First-principles data

formula & case & method & remark & O K-edge absorption onset at a cross section of 0.25 Mb [eV] & normalized first moment of the O K-edge XAS spectrum over 528–548 eV [eV] & 1st peak energy in O K-XANES (of 2 peaks) [eV] & energy position of oxygen K-edge XANES peak 2 of 2 [eV] \\
\hline
In-Ga-Zn oxide (amorphous, 5:1:6 metal atomic ratio) & O atom (neighbours Zn at 2.19 Å (which has 6 O), In at 2.19 Å (6 O), In at 2.22 Å (6 O), In at 2.27 Å (6 O)), defect-free, quenched sample 7, 1 eV broadening, energy scale calibrated to ZnO's measured peak & r²SCAN with half a core hole & such values missed their lab check; a learned potential made the glass & 531.26 & 538.15 & 533.2 & 538.5 \\